Simulation summary

* Ta3N5 [Cmcm], B on N's site, on the 4c site with 4 Ta neighbours at a mean 2.14 Å: DD-RSH-CAM (5+/2+) thermodynamic transition level above the valence band edge 1.80 eV, (5+/2+) thermodynamic transition level below the conduction band edge 0.50 eV, (2+/0) thermodynamic transition level above the valence band edge 2.15 eV, (2+/0) thermodynamic transition level below the conduction band edge 0.15 eV
* substitutional V on the W site next to a vacancy of Se in a freestanding 2H-WSe$_{2}$ monolayer: r2SCAN+rVV10 (remark: such values missed their lab check) (−/2−) thermodynamic transition level above the valence band edge 2.19 eV, (−/2−) thermodynamic transition level below the conduction band edge -0.48 eV, vacuum-aligned ε(-1/-2) -3.16 eV
* monoclinic ZrO2 [P21/c], Si on Zr's site: DD-RSH-CAM (remark: a charge may not be stable) (0/−) thermodynamic transition level above the valence band edge 5.37 eV, (0/−) thermodynamic transition level below the conduction band edge 0.92 eV, (−/2−) thermodynamic transition level above the valence band edge 5.57 eV, (−/2−) thermodynamic transition level below the conduction band edge 0.72 eV
* wurtzite BeO, Si$_{Be}$: G0W0 from r2SCAN + r2SCAN relaxation energies (remark: the host's gap may be too narrow; not converged with the cell's size; not checked against measurements) (0/2−) thermodynamic transition level above the valence band edge 8.86 eV
* Ti on an outer site of S in free-standing monolayer TiS3: r2SCAN+rVV10 (remark: such values missed their lab check) (2+/+) thermodynamic transition level above the valence band edge -0.35 eV, (2+/+) thermodynamic transition level below the conduction band edge 0.87 eV, vacuum-aligned ε(+2/+1) -5.94 eV, (+/0) thermodynamic transition level above the valence band edge 0.26 eV, (+/0) thermodynamic transition level below the conduction band edge 0.26 eV, vacuum-aligned ε(+1/0) -5.33 eV
* 2H-WS2 [P63/mmc], Rh on W's site: DD-RSH-CAM (remark: less sure for a partly filled d or f shell; a charge may not be stable; a lower state may be missing) (−/2−) thermodynamic transition level above the valence band edge 1.52 eV, (−/2−) thermodynamic transition level below the conduction band edge 0.10 eV
* InN, Ti$_{i}$: r2SCAN with HSE06 band edges + a hydrogenic model with r2SCAN's band mass (remark: an unsure finite-size correction; a lower state may be missing; less sure for a partly filled d or f shell; this method missed its lab check) (+/0) thermodynamic transition level above the valence band edge 0.67 eV, (+/0) thermodynamic transition level below the conduction band edge 0.01 eV
* 4H-SiC, Zr$_{C}$, substitutional site 2a, coordination number 4 with Si ligands, mean bond length at the site 1.89 Å: DFT-HSE06 (remark: less sure for a partly filled d or f shell; the host's gap may be too narrow) (0/−) thermodynamic transition level above the valence band edge 2.76 eV, (0/−) thermodynamic transition level below the conduction band edge 0.38 eV
* zinc-blende SiGe [F$\bar{4}$3m], Ge$_{i}$, alloy with ordered site occupancy, spin-only moment 0 μ_B at charge state +2, 1 μ_B at charge state +1: HISS (remark: one charge is never the lowest (negative U); this method missed its lab check) (2+/+) thermodynamic transition level above the valence band edge 0.99 eV, (2+/+) thermodynamic transition level below the conduction band edge 0.36 eV
* beta-Si$_{3}$N$_{4}$, Si$_{N}$-H$_{i}$ associate, energetically preferred configuration in each charge state: DFT-r2SCAN (remark: the pair may not be bound; its two charges lie on unlike sites or axes; not checked against measurements) (2+/0) thermodynamic transition level above the valence band edge 1.09 eV, dε(+2/0)/dP, referenced to the VBM -9 meV/GPa, pressure dependence of the (+2/0) level depth below E$_{C}$, d(E$_{C}$ − E$_{T}$)/dP 23 meV/GPa
* quartz (SiO$_{2}$) [P3$_{2}$21], P$_{O}$, total magnetic moment 0 μB for q = +3 and 1 μB for q = +2: DFT-r2SCAN (remark: it has rearranged away from the named sites; one charge is never the lowest (negative U); an unsure charge correction; this method missed its lab check) (3+/2+) thermodynamic transition level above the valence band edge 0.27 eV, (3+/2+) thermodynamic transition level below the conduction band edge 6.34 eV
* Sn-site vacancy in a freestanding monolayer of the 1T polytype of SnSe$_{2}$: r2SCAN+rVV10 with spin–orbit coupling (remark: such values missed their lab check) (−/2−) thermodynamic transition level above the valence band edge 1.61 eV, (−/2−) thermodynamic transition level below the conduction band edge -0.53 eV, vacuum-aligned ε(-1/-2) -4.68 eV
* an adatom of Cl on free-standing monolayer 1T-PtSe2: dielectric-dependent range-separated hybrid r2SCAN (remark: such values missed their lab check) (+/0) thermodynamic transition level above the valence band edge 0.84 eV, (+/0) thermodynamic transition level below the conduction band edge 1.63 eV, vacuum-aligned ε(+1/0) -5.60 eV, (0/−) thermodynamic transition level above the valence band edge 1.41 eV, (0/−) thermodynamic transition level below the conduction band edge 1.06 eV, vacuum-aligned ε(0/-1) -5.03 eV
* A-type La$_{2}$O$_{3}$, V$_{O}$, at the O site with 6 La neighbors (average distance 2.73 Å), spin moment 1 μB in the +1 charge state and 0 μB in the 0 charge state: DFT-HSE06 (+/0) thermodynamic transition level above the valence band edge 4.13 eV, (+/0) thermodynamic transition level below the conduction band edge 1.11 eV
* B-Ta$_{2}$O$_{5}$ [C2/c], As$_{i}$: r2SCAN with HSE06 band edges (remark: a lower state may be missing; an unsure finite-size correction; the host's gap is unsure) (5+/3+) thermodynamic transition level above the valence band edge 2.67 eV, (5+/3+) thermodynamic transition level below the conduction band edge 2.07 eV
* InGaZnO$_{4}$ [P2/m], O$_{i}$, cation-ordered structure, total magnetic moment 1 μB for q = -1 and 0 μB for q = -2: DD-r2SCAN (remark: one charge is never the lowest (negative U)) (−/2−) thermodynamic transition level above the valence band edge 2.87 eV, (−/2−) thermodynamic transition level below the conduction band edge 1.21 eV